compound  system  theory  remark  ΔEB(C 1s) w.r.t. perfect bulk (initial-state approx., 1 atom, 3.4 Å from defect center) [eV]  Si 2p ΔBE (initial state, defective minus perfect crystal, 2-atom average at 3.5 Å from the defect center) [eV]  Si 2p ΔBE (initial state, defective minus perfect crystal, 2-atom average at 4.0 Å from the defect center) [eV]  Si 2p ΔBE (initial state, defective minus perfect crystal, 2-atom average at 4.1 Å from the defect center) [eV]  ΔEB(Si 2p) w.r.t. perfect bulk (initial-state approx., 1 atom, 4.5 Å from defect center) [eV]
4H-carborundum  (Al_Si–C_Si) defect complex, 4H polytype, charge -1, on the Si site with 4 C at 1.88 to 1.89 Å  r²SCAN  such values missed their lab check  -1.01  -0.49  -0.27  -0.50  -0.30